| Compound | Symmetry | Case | Functional | Remark | Energy of formation [eV] |
|---|---|---|---|---|---|
| Y6ZnSe5 | C2/m | neutral Y vacancy (site 1 of 2), 36-atom cell, from the pure elements | DFT (PBEsol) | - | 2.1 |
| TiNi3Si4 | Pm | neutral vacant silicon site (Va(Si)) (site 3 of 4), 32-atom host supercell, chemical potentials taken from the elemental phases | HSE06 hybrid DFT | doubtful: it includes the strain energy of another functional's geometry | 2.1 |
| Hf4NbZn5 | P4/mmm | neutral vacant hafnium site (Va(Hf)) (next to 5 Hf, 1 Nb and 8 Zn), 40-atom host supercell, chemical potentials taken from the elemental phases | mBEEF | doubtful: it includes the strain energy of another functional's geometry | 1.8 |
| InAl5Sb6 | Pm | neutral vacant antimony site (Va(Sb)) (site 4 of 6), 24-atom host supercell, chemical potentials taken from the elemental phases | PET-OMat-S (machine-learned potential) | - | 2.8 |
| SnSi6 | C2/m | neutral Si vacancy (site 5 of 6), 42-atom cell, Si-rich | SCAN+rVV10 | doubtful: it includes the strain energy of another functional's geometry | 3.8 |
| In4Ga2PAs5 | Pmm2 | neutral vacant indium site (Va(In)) (site 3 of 4), 24-atom host supercell, chemical potentials taken from the elemental phases | OFR2 | doubtful: it includes the strain energy of another functional's geometry | 3.7 |
| Ba2Ga3Al | Fmmm | neutral barium self-interstitial (Ba(i)), 24-atom host supercell, chemical potentials taken from the elemental phases | WC | doubtful: it includes the strain energy of another functional's geometry | 1.1 |
| NbCo3Ni3Al | Amm2 | neutral nickel on the aluminum site (Ni(Al)), 32-atom host supercell, chemical potentials taken from the elemental phases | r2SCAN meta-GGA | doubtful: it includes the strain energy of another functional's geometry | 1.4 |
| Zr2NbSi2 | P4/mbm | neutral niobium on the zirconium site (Nb(Zr)), 30-atom host supercell, chemical potentials taken from the elemental phases | MACE-MPA-0 (machine-learned potential) | - | 0.5 |
| Mg2Hf2Pt3 | R3m | neutral vacant platinum site (Va(Pt)) (site 1 of 3), 28-atom host supercell, chemical potentials taken from the elemental phases | r²SCAN+D3(BJ)-ATM+SOC | doubtful: it includes the strain energy of another functional's geometry | 4.2 |
| Cd3Hg3SeTe5 | Pmm2 | neutral Cd vacancy (site 1 of 3), 24-atom cell, from the pure elements | SevenNet-l3i5 (machine-learned potential) | - | 1.7 |
| GaAl2N2P | P1 | neutral vacant aluminum site (Va(Al)) (site 2 of 4), 24-atom host supercell, chemical potentials taken from the elemental phases | DFT-LDA | doubtful: it includes the strain energy of another functional's geometry | 3.6 |
| BaCo2Ga9 | P6/mmm | neutral interstitial nitrogen atom (N(i)), 24-atom host supercell, chemical potentials taken from the elemental phases | r2SCAN meta-GGA | - | 0.6 |
| Sc2GaAl3N6 | P3m1 | neutral N vacancy (site 6 of 6), 48-atom cell, from the pure elements | HSE06 hybrid DFT | doubtful: it includes the strain energy of another functional's geometry | 4.4 |
| Mn2NiGe | P4/mmm | neutral manganese on the germanium site (Mn(Ge)), 32-atom host supercell, chemical potentials taken from the elemental phases | PET-OMat-S (machine-learned potential) | - | 0.9 |
| NbW2Mo5 | I4/mmm | neutral tungsten on the niobium site (W(Nb)), 32-atom host supercell, chemical potentials taken from the elemental phases | HSE06 hybrid DFT | doubtful: it includes the strain energy of another functional's geometry | 0.5 |
| Nb2Mn3Rh | P63/mmc | neutral vacant manganese site (Va(Mn)), 36-atom host supercell, chemical potentials taken from the elemental phases | PET-OMat-S (machine-learned potential) | - | 2.0 |
| TaNb2ReS8 | Imm2 | neutral vacant sulfur site (Va(S)) (site 2 of 4), 24-atom host supercell, chemical potentials taken from the elemental phases | BEEF-vdW | doubtful: it includes the strain energy of another functional's geometry | 2.3 |
| Al2NP | P3m1 | neutral vacant nitrogen site (Va(N)) (site 2 of 2), 32-atom host supercell, chemical potentials taken from the elemental phases | r²SCAN+D3(BJ) | - | 4.6 |
| BaAgGa6 | P4/mmm | neutral vacant barium site (Va(Ba)), 32-atom host supercell, chemical potentials taken from the elemental phases | r²SCAN+D3(BJ) | doubtful: it includes the strain energy of another functional's geometry | 3.7 |
| W3MoC2 | P2/m | neutral C vacancy (site 2 of 4), 36-atom cell, from the pure elements | r²SCAN+SOC | - | 0.6 |
| BaSrMgTaO6 | F-43m | neutral vacant oxygen site (Va(O)), 40-atom host supercell, chemical potentials taken from the elemental phases | r2SCAN meta-GGA | - | -0.2 |
| Rb2KAs | P63/mmc | neutral F interstitial, 32-atom cell, from the pure elements | DFT (PBEsol) | - | -4.5 |
| YCu6Ga6 | C2/m | neutral Cu vacancy (site 2 of 2), 26-atom cell, from the pure elements | PET-OMat-S (machine-learned potential) | - | 0.8 |
| Mg3Pd4Al | I4/mmm | neutral palladium on the magnesium site (Pd(Mg)) (14-fold site), 32-atom host supercell, chemical potentials taken from the elemental phases | r²SCAN+rVV10 | - | 0.7 |
| BaSrAl4O8 | Imm2 | neutral H interstitial, 28-atom cell, from the pure elements | SevenNet-0+D3(BJ) (machine-learned potential) | - | 1.5 |
| Y3O | P6322 | neutral N interstitial, 24-atom cell, Y-rich | r²SCAN+D3(BJ) | - | -3.6 |
| Rb3TaS2Se2 | Fmm2 | neutral Se vacancy, 32-atom cell, from the pure elements | PET-OMat-S (machine-learned potential) | - | 3.8 |
| In3N2P | Cc | neutral nitrogen on the phosphorus site (N(P)), 36-atom host supercell, chemical potentials taken from the elemental phases | DFT-LDA | doubtful: it includes the strain energy of another functional's geometry | 0.4 |
| Ag12Zn3Ga | P4/mmm | neutral Ag vacancy (site 1 of 5), 32-atom cell, from the pure elements | r2SCAN meta-GGA | - | 0.6 |
| Y8Si3Te3Se | R-3m | neutral vacant yttrium site (Va(Y)) (6-fold site), 30-atom host supercell, chemical potentials taken from the elemental phases | optPBE-vdW | doubtful: it includes the strain energy of another functional's geometry | 4.0 |
| HfZrNb2S8 | C2/m | neutral Zr-on-Nb antisite, 24-atom cell, from the pure elements | MACE-MPA-0 (machine-learned potential) | doubtful: it includes the strain energy of another functional's geometry | -1.8 |